- a-SiO2 slab with 4.1 surface OH per nm², reaction O-[C5H13O2Si]* + HfCl4 → O-HfCl3* + [C5H13O2Si]Cl at a full inhibitor layer of trimethoxy(propyl)silane (bound by Si(nPr)(OMe)3 + H* → SiC5H13O2* + CH4O; 2.8 per nm²), 1.45 nm² supercell, gas pressure 10 Pa: transition-state theory on r²SCAN+rVV10 (remark: not checked against measurements; one patch of a glass that a learned potential made; the slab has a lower form; with estimated vibrations) log10 of net reaction events per site per second at 150 °C, disregarding competing reactions -23.4, log10 of net reaction events per site per second at 250 °C, disregarding competing reactions -19.4, log10 of net reaction events per site per second at 350 °C, disregarding competing reactions -16.6
- a-Al2O3 slab with 7.2 surface OH per nm², reaction O-H* + MoO2Br2 → O-MoO2Br* + HBr at a full inhibitor layer of bis(dimethylamino)dimethylsilane (bound by SiMe2(NMe2)2 + H* → SiC4H12N* + C2H7N; 1.8 per nm²), less one molecule per cell,, 1.11 nm² supercell, gas pressure 10 Pa: transition-state theory on HSE06-D3(BJ)//r²SCAN+rVV10 (remark: not checked against measurements; one patch of a glass that a learned potential made; the slab has a lower form; with estimated vibrations) log10 of net reaction events per site per second at 250 °C, disregarding competing reactions 4.1, log10 of net reaction events per site per second at 400 °C, disregarding competing reactions 4.1, log10 of net reaction events per site per second at 550 °C, disregarding competing reactions 4.0
- bare tungsten(110), reaction HfI4 → HfI3* + I* at a full inhibitor layer of butylphosphonic acid (bound by BuPO3H2 → PC4H10O3* + ½ H2; 5.4 per nm²), less one molecule per cell,, 1.48 nm² supercell, gas pressure 10 Pa: transition-state theory on rev-vdW-DF2//r²SCAN+rVV10 (remark: not checked against measurements; from a constrained structure, not a true saddle; the inhibitors move aside, over an unknown barrier; the product can fall back, so it assumes a further step that takes 1 s; the reference layer relaxed to a lower form; the top may be a constrained point on the way into the layer; with estimated vibrations) log10 of net reaction events per site per second at 150 °C, disregarding competing reactions -23.8, log10 of net reaction events per site per second at 250 °C, disregarding competing reactions -22.0, log10 of net reaction events per site per second at 350 °C, disregarding competing reactions -20.8
- bare Mo(110), reaction [CH3S]* + Mo(CO)6 → [CH3S]Mo(CO)5* + CO at a full inhibitor layer of methanethiol (bound by MeSH → CH3S* + ½ H2; 7.8 per nm²), 1.54 nm² cell, gas at 10 Pa: transition-state theory on optB88-vdW//r²SCAN+rVV10 (remark: not checked against measurements; a product has no bond to the surface, and might desorb; from a constrained structure, not a true saddle; with estimated vibrations) log10 of net reaction events per site per second at 150 °C, disregarding competing reactions -20.8, log10 of net reaction events per site per second at 250 °C, disregarding competing reactions -17.5, log10 of net reaction events per site per second at 350 °C, disregarding competing reactions -15.3